Within DFT-r2SCAN, BaSrFe2Co2P4 (C222) (2 + 2 superlattice) is found to have a mean distance from Sr to its 20 nearest neighbours of 3.476 Å.